First-principles data

* a free-standing (001) film of 6 cation layers cut from polar orthorhombic (Pca21) HfO2, polar axis c, 1×2 cell, with 2 × (OH⁻ added on the positive face and H⁺ added on the negative face), doped with 1 Nb for Hf and 1 N for O per 52 Å² cell, dopants in the outermost cation layer at the polarization's negative face: r2SCAN+rVV10 (remark: not checked against measurements; sensitive to the arrangement of H) ΔE$_{vac}$(doped) − ΔE$_{vac}$(undoped) with ΔE$_{vac}$ taken as positive minus negative polar face -1.11 eV
* a free-standing (111) film of 6 cation layers cut from polar orthorhombic (Pca21) ZrO2, polar axis c, with 1 × (OH⁻ added on the positive face and H⁺ added on the negative face), doped with 1 Sr for Zr and 1 O vacancy per 46 Å² cell, dopants in the outermost cation layer at the polarization's negative face: r2SCAN+rVV10 (remark: not checked against measurements; includes a lasting rearrangement of the host; sensitive to the arrangement of H) ΔE$_{vac}$(doped) − ΔE$_{vac}$(undoped) with ΔE$_{vac}$ taken as positive minus negative polar face 0.78 eV